DFT results

hexagonal molybdenum ditelluride, Sb replacing Mo by r2SCAN+rVV10 with HSE06 band edges (remark: a charge may not be stable; this method missed its lab check on levels) → zero-phonon line for electron capture in charge state 0 0.64 eV
Si(100)-2×1 with the dangling bond of every dimer atom saturated by one H, etch step (*Si)2(*SiH)SiH + HCl(g) → (*Si)(*SiH)SiHCl + *SiH (HCl breaking the Si-Si back bond; biaxially strained by +2%), 1.23 nm² cell by r2SCAN+rVV10 (remark: its k-points omit Γ, so the gap may be too wide) → pre-reaction highest occupied energy level of the slab with respect to vacuum -5.44 eV, lowest unoccupied level of the slab relative to the vacuum level before reaction -3.79 eV
substitutional F at the O site in an amorphous SiO₂ stack between TiN(001) electrodes with 1.7 extra O/nm², 2.0 Å from the electrode's outer plane at interface 1, at a site bonded to 2 Si + 1 Ti, 8.6×10¹³ per cm² by LAK (remark: one site in one model; only its sign was checked against measurements) → change in n-type Schottky barrier height, ΔSBH_n (positive with rising EWF) 0.14 eV
HCOO adsorbed on Ir(111) with an F precoverage of 13.6 nm⁻², 1.03 nm² cell by r2SCAN+rVV10//rev-vdW-DF2 (remark: the same calculation in rev-vdW-DF2 missed its lab check on clean surfaces) → energy of formation from H₂O(g), CH₄(g) and H₂(g) 0.35 eV, adsorption energy difference from the bare surface (positive if weaker) -0.78 eV
NbI₂_ads → NbI_ads + I_ads on silicon-terminated NbSi₂(10-12) by harmonic transition-state theory on r2SCAN+rVV10//rev-vdW-DF2 (remark: the same calculation in rev-vdW-DF2 missed its lab check on barriers; the surface itself rearranges) → log10(k_1/s⁻¹), forward step, T = 200 °C 9.2, log10(k_1/s⁻¹), forward step, T = 300 °C 9.8, log10(k_1/s⁻¹), forward step, T = 400 °C 10.2
hexagonal lanthanum oxide (#164), Mn replacing La, net spin 4 μB at charge 0 and 5 μB at charge -1 by r2SCAN + one-dimensional multiphonon theory with HSE06 coupling (remark: the carrier changes its orbital on the way; one vibration describes it poorly; the host also self-traps holes; from an extrapolated curve; near or past the s-wave limit, so it only shows fast capture; depends on where the coupling is taken; such values missed their lab check badly, and real capture can be far faster) → hole trapping cross-section at 300 K, direct multiphonon mechanism, trap charge -1 before capture 2.2e-13 cm²
bromellite (beryllium oxide), In replacing Be, charge +1, no free-carrier scattering, 1e20 defects/cm³ by HSE06 (partly with r2SCAN force constants) + T-matrix and Boltzmann transport (remark: the same calculation in r2SCAN missed its lab check on dopants that give free carriers; the defect's scattering is probably a little low; from a small supercell, whose images affect the defect strongly) → lattice thermal conductivity perpendicular to the c axis at 300 K 153 W/m-K, lattice thermal conductivity along the c axis at 300 K 161 W/m-K
amorphous In-Ga-Zn-O (In:Ga:Zn = 4:1:1), In atom (bonded to 6 O; 2.62 Å from the defect) at interstitial H (charge -1; as a hydroxyl; nearest metals Zn at 2.3 Å, In at 2.5 Å, In at 2.6 Å, In at 2.6 Å and In at 2.8 Å) by r2SCAN (remark: such values missed their lab check, which had only other elements; a learned potential made the glass; it may ionize in a larger cell; metals trap two of the electrons, and in HSE06 such forms are almost never as stable as charge +1; the sign means little, as η is near 1) → ¹¹⁵In NQCC (C_Q) -119 MHz, η_Q 0.93
amorphous InGaZnO₄ generated with a cooling rate of 270 K/ps, In atom (neighbours O at 2.07, 2.12, 2.14 and 2.16 Å; nearest metal Zn at 2.96 Å; 2.42 Å from the defect) at an O vacancy (charge +1; the missing O was bonded to 1 In, 1 Ga and 2 Zn; nearest metals Ga at 1.7 Å, In at 2.4 Å, Zn at 2.4 Å, Zn at 2.9 Å and Zn at 3.4 Å) by LAK on r2SCAN geometries (remark: a learned potential made the glass; the structure isn't a minimum in HSE06; this form is never the stable one in HSE06) → l = 0 component of the spin population in the atom's PAW augmentation sphere 0.008 electrons, p-projected spin density integrated over the atomic PAW sphere 0.011 electrons, n_d↑ − n_d↓ in the atom's PAW sphere 0.007 electrons
gas-phase reaction Hf(CH3O)3Cp + cyclo[OSiH2OSiH2OSiH2] → Hf(OSiH2OSiH2OSiH2(cyclo[CHCHCHCHCH]))(CH3O)3, second reactant: a molecular model of a siloxane ring of three Si; surface modeled: silica by ωB97M-V//ωB97X-D3(BJ) (remark: not checked against measurements; the new group bends back onto the metal, which a surface may not allow) → enthalpy of reaction at 298 K 25.4 kJ/mol, Δ_rG(100 °C, 1 bar) 92.0 kJ/mol, Δ_rG(200 °C, 1 bar) 110.3 kJ/mol, Δ_rG(300 °C, 1 bar) 128.4 kJ/mol, Δ_rG(400 °C, 1 bar) 146.3 kJ/mol
gas-phase ion-pair dissociation e⁻ + AsO₂Cl → AsOCl⁺ + O⁻ + e⁻ by B2GP-PLYP-D3(BJ)//ωB97X-D3(BJ) (remark: not checked against measurements) → thermochemical threshold E_th(0 K) 12.26 eV
dissociative electron capture by gaseous SiF₂(NH₂)₂ to give SiF(NH₂)₂⁻ and atomic fluorine by ωB97M-V//ωB97X-D3(BJ) (remark: not checked against measurements) → thermochemical threshold E_th(0 K) 5.87 eV
homogeneous gas-phase silylation step Nb(CH₃)₃Cl₂ + Si₂H₆ → Nb(SiH₃)(CH₃)₃Cl + SiH₃Cl by CCSD(T)//ωB97X-D3(BJ) (remark: not checked against measurements) → enthalpy of reaction at 298 K 68.7 kJ/mol
a-SiO₂ with a surface OH coverage of 4.1 per nm², H2O adsorbed on a full inhibitor layer of methanesulfonic acid (bound by MeSO3H + OH* → CH3SO3* + H2O; 3.4 per nm²), 1.45 nm² cell by r2SCAN+rVV10 (remark: one patch of a glass that a learned potential made; the slab has a lower form) → nearest-neighbour distance from the molecule's H to surface O 1.99 Å, adsorbate net charge from Bader analysis -0.01 e
reaction GeI₃(g) + e⁻ → GeI₂⁺(g) + I(g) + 2e⁻ by ωB97M-V//ωB97X-D3(BJ) (remark: not checked against measurements) → thermochemical threshold E_th(0 K) 9.93 eV
gas-phase electron-impact dissociative ionization FeBr(CO) + e⁻ → CO⁺ + FeBr + 2e⁻ by CCSD(T)//ωB97X-D3(BJ) (remark: not checked against measurements; a ground state's spin is unsure) → thermochemical threshold E_th(0 K) 15.62 eV
Ti-substituted Pca2₁ Hf₀.₅Zr₀.₅O₂, 6.25% of cation sites, (111) film at 0% biaxial strain, one quasi-random Hf15Zr15Ti2O64 cell, uniform polarization reversal through the tetragonal structure by LDA (remark: not checked against measurements) → ferroelectric switching energy barrier 54.4 meV per formula unit, relative energy of the reversed state (initial state = 0, dopants not redistributed) 2.2 meV per formula unit, P_s = ΔP/2 along the c axis 57.3 μC/cm²
RuH₂(PF₃)₂* → RuH₂(PF₃)* + PF₃* on Al-terminated RuAl(100) by harmonic transition-state theory on r2SCAN+rVV10//rev-vdW-DF2 (remark: the same calculation in rev-vdW-DF2 missed its lab check on barriers; an adsorbate has partly split) → log10 of the backward rate constant in site⁻¹ s⁻¹ at 300 °C and unit coverages 1.6
β-Ga2O3 (C2/m), interstitial N, charge -1, on the O site with 3 Ga at 1.84 to 1.94 Å by r2SCAN → Bader partial charge q on one oxygen atom lying 2.9 Å from the defect center -1.31 e, Bader partial charge q on one gallium atom lying 3.1 Å from the defect center 1.99 e, Bader partial charge q on one oxygen atom lying 3.2 Å from the defect center -1.31 e, avg. Bader charge (2 O sites, 3.5 Å from defect center) -1.30 e
aqueous conversion of [Pb(NH2OH)2(H2O)3]²⁺ (roughly square pyramidal, singlet, ligand bound by 1 O on N and 1 amine N, protonated at O on N and amine N) to [Pb(NH2OH)2(H2O)2]²⁺ (seesaw, singlet, ligand bound by 1 O on N and 1 amine N, protonated at O on N and amine N), balanced by liquid water; ligand, in any protonation state: hydroxylamine by r2SCAN-D4/SMD//B3LYP-D4 with no outer waters (remark: not checked against measurements) → ΔG°(25 °C) -0.4 kJ/mol
bare Mo(110), ordered monolayer of the phosphonic acid C12H11O3P (R-PO(OH)2 → RPO3H* + ½ H2, R = biphenyl-4-yl) by optB88-vdW on rev-vdW-DF2 geometries (remark: not checked against measurements; a small difference, which magnifies errors) → differential reaction energy per molecule from 3.58 to 4.09 molecules/nm² (negative = favorable) -3.6 eV, differential reaction energy per molecule from 4.09 to 4.77 molecules/nm² (negative = favorable) -5.7 eV
hydroxylated bixbyite Y₂O₃(111) surface with a bridging OH density of 3.1 nm⁻², reaction OH* + MeSO3H → O3SMe* + H2O (surface group's replacement), 1.94 nm² cell by RPBE//r2SCAN+rVV10 (remark: not checked against measurements) → ΔE_rxn from the separated reactants to the separated products, at the most favourable site found -1.23 eV
(10-10) face of AlN whose topmost Al atoms each carry one NH₂ and whose topmost N atoms each carry one H, band of the Hf-Cl stretch of Cl bonded to Hf (one mode per cell) at the reacting site after the step N-H* + HfCl4 → N-HfCl3* + HCl, 0.9 nm² cell by r2SCAN+rVV10 (remark: not checked against measurements; noisy force constants; the product may have lower forms; less sure, as it couples to atoms that were held) → absolute IR intensity A per cell (E-field perpendicular to the surface) 28 km/mol
gas-phase abstraction Ru(dmbd)(CO)3 + CH3 → Ru(CH3C(CH2)C(CH2)CH2)(CO)3 + CH4, dmbd: 2,3-dimethylbutadiene by ωB97X-D3(BJ) → ΔS_r(T = 298 K, P = 1 bar) -2.3 J/(mol K), ZPE correction to ΔH_rxn 3.5 kJ/mol